Calculated properties

MACE-MPA-0 (machine-learned potential) run on InGaNSb in P3m1, -2% biaxial strain in the (0001) plane finished: E_strain = 4.717 meV atom⁻¹, average of the two in-plane principal stresses (tension taken as positive) = -1.665 GPa
GGA-PBE run on Zr2HfSnTe8, sheet, -1.6% biaxial strain in its plane finished: E_strain = 4.295 meV atom⁻¹, average in-plane stress σ2D (+ tensile, − compressive) = -0.927 N/m
CHGNet 0.3.0 (machine-learned potential) run on SiO2 in Ima2, +2% biaxial strain in the (001) plane, other dimensions held finished: E_strain = 5.314 meV atom⁻¹, average of the two in-plane principal stresses (tension taken as positive) = 2.319 GPa
PET-OMAD-S (machine-learned potential) run on NaLiS2 in P63/mmc, +3% biaxial strain in the (0001) plane, other dimensions held finished: E_strain = 7.826 meV atom⁻¹, average of the two in-plane principal stresses (tension taken as positive) = 2.069 GPa
PET-OMat-S+D3(BJ) (machine-learned potential) run on CsAuBr2Cl in Cm, -1% biaxial strain in the (100) plane finished: E_strain = 0.693 meV atom⁻¹, average of the two in-plane principal stresses (tension taken as positive) = -0.330 GPa
r2SCAN+D4 run on zinc-blende GaP, -3% biaxial strain in the (001) plane, other dimensions held finished: E_strain = 24.40 meV atom⁻¹, average of the two in-plane principal stresses (tension taken as positive) = -7.054 GPa
PET-OMAD-S (machine-learned potential) run on Zr2WMoN4 in Cm, +0.5% biaxial strain in the (001) plane finished: E_strain = 0.981 meV atom⁻¹, average of the two in-plane principal stresses (tension taken as positive) = 2.832 GPa
PET-MAD-S 1.6 (machine-learned potential) run on TaNbC2 in P-6m2, -0.75% biaxial strain in the (0001) plane finished: E_strain = 1.911 meV atom⁻¹, average of the two in-plane principal stresses (tension taken as positive) = -3.548 GPa
rev-vdW-DF2 run on MoSTe in R3m, -1.6% biaxial strain in the (0001) plane finished: E_strain = 7.272 meV atom⁻¹, average of the two in-plane principal stresses (tension taken as positive) = -3.392 GPa
MACE-MPA-0 (machine-learned potential) run on BaCaTi2O6 in Pmm2, +4.5% uniaxial strain along [010], other dimensions held (remark: doubtful: it relaxed to a cell whose proportions differ from the given one's by over 8%) finished: E_strain = 17.19 meV atom⁻¹, applied uniaxial stress (σ > 0 for tension) = 8.703 GPa
PW91 run on CdAs2 in I4122, +2% biaxial strain in the (001) plane finished: E_strain = 3.474 meV atom⁻¹, average of the two in-plane principal stresses (tension taken as positive) = 1.042 GPa
GGA-PBEsol run on Sn9Si7 in Cm, +2.4% biaxial strain in the (001) plane finished: E_strain = 8.418 meV atom⁻¹, average of the two in-plane principal stresses (tension taken as positive) = 2.019 GPa
PET-OMat-S (machine-learned potential) run on GeSi7C8 in R3m, -0.8% biaxial strain in the (0001) plane finished: E_strain = 2.392 meV atom⁻¹, average of the two in-plane principal stresses (tension taken as positive) = -4.554 GPa
GGA-PBE run on Ag2AlInTe4 in I-4, -1.6% biaxial strain in the (001) plane finished: E_strain = 2.457 meV atom⁻¹, average of the two in-plane principal stresses (tension taken as positive) = -0.713 GPa
vdW-DF-cx run on InGaZnO4 in R3m, +0.8% biaxial strain in the (0001) plane finished: E_strain = 1.199 meV atom⁻¹, average of the two in-plane principal stresses (tension taken as positive) = 1.993 GPa
r2SCAN+rVV10 run on 2H-WSe2, +2.4% biaxial strain in the (0001) plane finished: E_strain = 16.98 meV atom⁻¹, average of the two in-plane principal stresses (tension taken as positive) = 5.338 GPa